First-principles data

harmonic transition-state theory on RPBE//rev-vdW-DF2 run on reaction Ru(cymene)(chd)* → Ru(chd)* + cymene* on Ru(0001) precovered with 10.1 H per nm², 1.59 nm² cell, chd: 1,3-cyclohexadiene, cymene: p-cymene (remark: the search may have missed a lower arrangement of the layer; the path may rise further; any barrier to entering the layer is left out; only an estimate, as no saddle converged; may be too fast, as any rise to the separated fragments isn't counted) finished: log10 of the reactive uptake coefficient at 300 °C, excluding site blocking by the layer = -26.8
harmonic transition-state theory on r2SCAN+rVV10//rev-vdW-DF2 run on N₂H₄* → 2 NH₂* on F-precovered Mo(110) (7.1 F/nm²), 1.12 nm² cell (remark: the same calculation in rev-vdW-DF2 missed its lab check on clean surfaces' barriers; the layer rearranges into a higher form than its reference, and a lower one may exist; any barrier to entering the layer is left out) finished: log10 of the reactive uptake coefficient at 300 °C, excluding site blocking by the layer = 0.0
harmonic transition-state theory on rev-vdW-DF2 run on the reaction RhCl(PF3)2* → RhCl(PF3)* + PF3* on Rh(111) precovered with 2.5 Cl per nm², 1.57 nm² cell (remark: this method missed its lab check on clean surfaces' barriers; no saddle, as the path falls straight to the products; may be too fast, as any rise to the separated fragments isn't counted) finished: log10 of the reactive uptake coefficient at 300 °C, excluding site blocking by the layer = 0.0